* pristine monoclinic HfO2(-111), Cl atom (bonded to 2 Hf of the surface) of the adsorbed product of the step ZrCl4 → ZrCl3* + Cl*, θ = 0.76 nm⁻²: r2SCAN ΔSCF on r2SCAN+rVV10 geometries (remark: not checked against measurements; the product may have lower forms) core-level Cl 2p3/2 binding-energy shift (relative to Cl bonded to Zr in gaseous ZrCl4) -2.58 eV, initial-state part of the Cl 2p3/2 shift (relative to Cl bonded to Zr in gaseous ZrCl4) -1.32 eV, final-state (screening) part of the Cl 2p3/2 shift (relative to Cl bonded to Zr in gaseous ZrCl4) -1.26 eV